Simulation summary

When BaCu2ZrSe4 in I222 is calculated with r²SCAN with spin–orbit coupling, the valence-band spin splitting is 0.00 meV and the magnitude of the conduction-band spin splitting is 32 meV.

We ran r²SCAN with spin–orbit coupling on the radium strontium fluoride RaSr3F8 in Pm-3m, No. 221 and found that its valence-band spin splitting is 0.00 meV, its valence-band spin-splitting strength α_v is 0.00 eV Å, its magnitude of the conduction-band spin splitting is 0.00 meV and its spin-splitting strength α in the conduction band is 0.00 eV Å.

When the barium rhodium niobium oxide Ba2RhNbO6 in P6_3/mmc, No. 194 is calculated with r²SCAN with spin–orbit coupling, the valence-band spin splitting is 0.00 meV, the valence-band spin-splitting strength α_v is 0.00 eV Å, the magnitude of the conduction-band spin splitting is 0.00 meV and the spin-splitting strength α in the conduction band is 0.00 eV Å.

When the potassium barium bismuth oxide KBa2BiO5 in Immm, No. 71 is calculated with r²SCAN with spin–orbit coupling, the valence-band spin splitting is 0.00 meV, the valence-band spin-splitting strength α_v is 0.00 eV Å, the magnitude of the conduction-band spin splitting is 0.00 meV and the spin-splitting strength α in the conduction band is 0.00 eV Å.